Calculated properties

r2SCAN gives orthorhombic Pt₅HgZn₄ in Cmcm a calculated density of 15.92 g/cm3, an energy relative to competing phases of 24 meV/atom, a cohesive energy of the solid of 3.96 eV per atom and an electronic density of states at the Fermi level N(EF) of 0.22 per eV per atom.
r2SCAN gives tetragonal Na₇Ca₂Pd in P4/nmm a calculated density of 1.68 g/cm3, an energy relative to competing phases of 24 meV/atom, a cohesive energy of the solid of 1.72 eV per atom and an electronic density of states at the Fermi level N(EF) of 0.43 per eV per atom.
As measured, Y2Ti2O7 (Fd-3m) has a density of 5030 kg/m³, or 5.03 g/cm³. r2SCAN gives pyrochlore yttrium dititanate in Fd-3m a calculated density of 4.98 g/cm3, an energy relative to competing phases of 9 meV/atom and a cohesive energy of the solid of 7.05 eV per atom.
r2SCAN gives CaNbPd6 in Fm-3m a calculated density of 10.09 g/cm3, a cohesive energy of the solid of 4.65 eV per atom and an electronic density of states at the Fermi level N(EF) of 0.134 per eV per atom.
r2SCAN predicts that Ca3MgGeN4 in Pnna has a calculated density of 3.51 g/cm3, an energy relative to competing phases of 17 meV/atom and a cohesive energy of the solid of 4.39 eV per atom.
HSE06 predicts that cubic WRu₂Zn in Fm-3m has a calculated density of 13.47 g/cm3 and an energy relative to competing phases of -143 meV/atom.
r2SCAN predicts that Ti2CN in R-3m has a calculated density of 5.16 g/cm3, an energy relative to competing phases of 8 meV/atom, a cohesive energy of the solid of 6.93 eV per atom and an electronic density of states at the Fermi level N(EF) of 0.33 per eV per atom.
r2SCAN predicts that orthorhombic zirconium monogermanide in Cmcm has a calculated density of 7.25 g/cm3, an energy relative to competing phases of 12 meV/atom, a cohesive energy of the solid of 5.65 eV per atom and an electronic density of states at the Fermi level N(EF) of 0.29 per eV per atom.
r2SCAN predicts that orthorhombic Sr₂Hg in Pnma has a calculated density of 5.42 g/cm3, an energy relative to competing phases of 18 meV/atom, a cohesive energy of the solid of 1.75 eV per atom and an electronic density of states at the Fermi level N(EF) of 0.97 per eV per atom.
r2SCAN predicts that orthorhombic La₃Os in Pnma has a calculated density of 8.03 g/cm3, an energy relative to competing phases of 20 meV/atom, a cohesive energy of the solid of 5.13 eV per atom and an electronic density of states at the Fermi level N(EF) of 1.12 per eV per atom.
r2SCAN predicts that monoclinic Cs₄HgGa₂GeTe₈ in Cc has a calculated density of 4.92 g/cm3, an energy relative to competing phases of 12 meV/atom and a cohesive energy of the solid of 2.71 eV per atom.
r2SCAN gives orthorhombic Ni₂WTe₂ in Pnma a calculated density of 9.13 g/cm3, an energy relative to competing phases of 99 meV/atom, a cohesive energy of the solid of 4.43 eV per atom and an electronic density of states at the Fermi level N(EF) of 0.35 per eV per atom.
r2SCAN predicts that NbMoGeAs3 in Cm has a calculated density of 7.65 g/cm3, an energy relative to competing phases of 33 meV/atom, a cohesive energy of the solid of 4.47 eV per atom and an electronic density of states at the Fermi level N(EF) of 0.03 per eV per atom.
r2SCAN+rVV10 gives rhombohedral HgAsP in R3m a calculated density of 6.85 g/cm3, an energy relative to competing phases of 63 meV/atom and a cohesive energy of the solid of 2.39 eV per atom.
r2SCAN+rVV10 gives triclinic K₁₁In(PO₄)₄ in P1 a calculated density of 2.91 g/cm3, an energy relative to competing phases of 27 meV/atom and a cohesive energy of the solid of 4.63 eV per atom.
r2SCAN+U gives orthorhombic aluminum orthovanadate in C222₁ a calculated density of 1.94 g/cm3 and an energy relative to competing phases of 40 meV/atom.